Calculated properties

Within HSE06+D3(BJ), a neutral selenium interstitial (Se_i) in InGa5Se5S in Cm, No. 8 (36 atoms/cell) is found to have a calculated widest DOS gap near the Fermi level EF of 1.775 eV and a calculated highest occupied to lowest unoccupied eigenvalue gap of 1.775 eV.